[rev-vdW-DF2] α-cristobalite SiO2(101) with 4.9 Q³ silanols per nm², ordered monolayer of the silanetriol C4H12O3Si (O-H* + R-Si(OH)3 → O-Si(OH)2R* + H2O, R = butyl), areal density 4.9 nm⁻², 2-molecule supercell (remark: this kind of calculation missed its lab check; such tilts were far too large; the silanes aren't cross-linked): mean tilt of the tails from the surface normal = 13.5 degrees